We ran r²SCAN+SOC on the (101) surface of Y3CuZn2 [P4/mmm] (13.2 Å film) and found that its calculated band gap is 0.0 eV.
As measured, Ti2AlC (P63/mmc) has a band gap of 0 eV (MAX phase, a metal, no gap). We ran DFT (r2SCAN) on Ti₂AlC MAX phase and found that its calculated band gap is 0.0 eV.
We ran DFT-PBEsol on Al2In2PAsSb2 [Amm2] and found that its calculated band gap is 0.2 eV.
When Al2BAs3 [Imm2] is calculated with LAK, the calculated band gap is 1.3 eV.
We ran TM on Sc2HfIr3 [P4/mmm] and found that its calculated band gap is 0.0 eV.
When Pt₄B (platinum boride) [R3̄m] is calculated with hybrid DFT (HSE06), the calculated band gap is 0.0 eV.
We ran r²SCAN+rVV10 on MnPdO₄ (manganese palladium oxide) [C2/m] (remark: not the ground state) and found that its calculated band gap is 1.3 eV.
When Cs₂CdGeSO₃ [P1] is calculated with DFT (LDA), the calculated band gap is 2.0 eV.